Computed values

BiVTe3, 2D sheet, on the lattice of BiSbTe3; HSE03 (remark: doubtful); CBM depth below vacuum: 4.71 eV